Q: What does PBEsol give for the (11-20) surface of Ga3Al2P5 (space group R3m) (3.9 Å film)?
A: The surface energy is 0.74 J/m².

Q: What does PBEsol give for the (11-20) surface of WC-type NbN (space group P-6m2) (slab thickness = 5.9 Å)?
A: The density of states within about 0.2 eV of the Fermi level is 0.598 states/eV per atom.

Task: estimate the r²SCAN result for ordered Mg0.75Cd0.25S (space group Pm-3m).
Answer: highest zone-centre vibration of the computed cell 297.3 cm⁻¹ and energy of mixing from CdS and MgS in the Fm-3m structure 26.64 meV/atom

Task: estimate the rSCAN result for the (111) surface of Au (space group Im-3m) (slab thickness = 9.4 Å) (remark: doubtful: it includes the strain energy of another functional's geometry).
Answer: surface energy 1.03 J/m²
In the lab, Au (Fm-3m) shows a mean surface energy of 1.41 J/m² (near melting point).

Q: What does LDA give for Fe substituting for Pt in VPtS4 (space group P-3m1) (1 out of 4)?
A: The density of states within about 0.4 eV of the Fermi level is 0.607 states/eV per atom, the spin polarisation near the Fermi level is 17.41 %, the net spin moment of the cell is 5.468 μB and the largest spin moment on one atom is 1.422 μB.

Q: What does PBE give for the (100) surface of Cs2ZrPAs (space group Immm) (7.8 Å film)?
A: The surface energy is 0.25 J/m².

Task: estimate the PBE+D3(BJ) result for NaLiSe2 (space group P3m1) (remark: doubtful: it includes the strain energy of another functional's geometry).
Answer: energy of formation -0.85 eV per atom

Q: What does HSE06@PBE give for Li2TeO4 (space group Cmcm)?
A: The theoretical band gap is 3.84 eV.